Simulation summary

orthorhombic lead fluoride [P212121, #19], +4.5% shear strain between [100] and [010] | GGA-PBEsol | electron effective mass 0.75 mₑ
MgZnO2 [R-3m], +1% biaxial strain in the (0001) plane | GLLB-SC | electron effective mass 0.32 mₑ